Computed values

crystal & case & functional & remark & electronic adsorption energy ΔE_ads, exothermic negative [eV] \\
\hline
MoOCl4 adsorbed on amorphous SiO2 with 4.1 OH per nm² & coverage 0.69 per nm², intact & CCSD(T)-corrected RPA+rSE//r2SCAN+rVV10 & not checked against measurements; one small patch, and a learned potential made the glass; the surface is metastable, as it has a lower form & -0.92 \\